At the r2SCAN meta-GGA level, tetragonal MgTaVO6 (No. 102) shows an effective mass of conduction electrons within the a–b plane of 3.4 mₑ and a c-axis electron effective mass of 1.7 mₑ.